cubic gallium arsenide, tantalum interstitial defect (Ta_i), charge +1, spin 1, about C3v symmetry, nucleus: As with 4 Ga at 2.38 to 2.46 Å, 5.08 Å from the atom with the most spin, mean of 3 alike by DD-PBE0 on HSE06 geometries (remark: the isotropic part lacks core polarization) => isotropic part of the ⁷⁵As hyperfine interaction 23.2 MHz, ⁷⁵As anisotropic hyperfine constant b (A∥ = a + 2b) 1.47 MHz